## sapphire (Al2O3), Ca_Al–Cu_i complex, charge -1, spin 1/2, about C3 symmetry, nucleus: Cu with 6 O at 2.10 to 2.24 Å and 1 Al at 2.14 Å, part of the defect, 2.14 Å from the atom with the most spin
DD-PBE0 on HSE06 geometries results
remark: not checked against measurements; this charge is never the stable one
⁶³Cu quadrupole coupling constant C_Q: -11.5 MHz

## beta-CSi, point defect Cu_Si, 3C polytype, charge 0, spin 3/2, about Td symmetry, nucleus: Cu with 4 C at 2.01 Å, part of the defect and with the most spin
r2SCAN on HSE06 geometries results
remark: not checked against measurements
⁶³Cu quadrupole coupling constant C_Q: 0.00 MHz

## monoclinic HfO2, Al_Hf–Cu_i complex, charge +3, spin 1/2, about C1 symmetry, nucleus: Cu with 5 O at 1.80 to 2.36 Å, 1 Al at 2.53 Å and 1 Hf at 2.68 Å, part of the defect, 3.24 Å from the atom with the most spin
r2SCAN on HSE06 geometries results
remark: not checked against measurements
⁶³Cu quadrupole coupling constant C_Q: 69.4 MHz